* capacitor at V = 0 (film: wurtzite Zn0.67Mg0.33O (0001), both electrodes: CoSi2 (111) with Si termination), 8 cation planes thick, ordered alloy with zigzag chains of the rarer cation, fluorite-type CoSi2 strained to fit the film, single domain: r²SCAN+rVV10 (remark: this method missed its lab check; an electrode reconstructed; an interface reacted; a band edge is near the Fermi level in r2SCAN+rVV10, so carriers may spill into the film; includes any change in the interface's bonding) ΔφBn on switching P from pointing toward the electrode to pointing away from it -0.43 eV, effective screening length λ -0.022 Å
* amorphous In-Zn oxide (In:Zn = 2:1), Zn atom (bonded to 4 O; 2.83 Å from the defect) at an O vacancy (charge +2; the missing O was bonded to 3 In; nearest metals In at 2.4 Å, In at 2.5 Å, Zn at 2.8 Å, In at 3.2 Å and In at 3.4 Å): HSE06 on r²SCAN geometries (remark: such values missed their lab check; a learned potential made the glass) ⁶⁷Zn NQCC (C_Q) -15.6 MHz
* breaking of the Si-O bond in a cluster model of SiGe, SiH(GeH3)2-OH, on reaction with HF2⁻ in the aqueous phase, microsolvated by 3 extra waters, 1 mol/L etchant, associative route: r²SCAN-D4/SMD//B3LYP-D4 (remark: this method missed its lab check) relative Gibbs energy of the pre-reactive complex (25 °C, separated reactants as zero) 14.1 kJ/mol, ΔG_TS1 relative to the sum of the isolated reactants (Si–F bond making, T = 25 °C) 46.5 kJ/mol, free energy of the adduct intermediate relative to the isolated reactants at 25 °C 33.5 kJ/mol, relative Gibbs energy of TS2 at 25 °C (Si-O cleavage and 2 H transfers, separated reactants set to zero) 40.3 kJ/mol, Gibbs free energy change from the separated reactants to the product complex at 25 °C 3.3 kJ/mol
* gaseous NbCl4(OiPr), name: tetrachloro(isopropoxo)niobium: G0W0@ωB97X-D3(BJ)//ωB97X-D3(BJ) (remark: not checked against measurements) ionization energy of occupied level 1, counted from the highest, degenerate levels grouped 10.8 eV, ionization energy of occupied level 2, counted from the highest, degenerate levels grouped 11.3 eV, ionization energy of occupied level 3, counted from the highest, degenerate levels grouped 11.6 eV, ionization energy of occupied level 4, counted from the highest, degenerate levels grouped 11.8 eV, ionization energy of occupied level 5, counted from the highest, degenerate levels grouped 12.5 eV, ionization energy of occupied level 6, counted from the highest, degenerate levels grouped 12.9 eV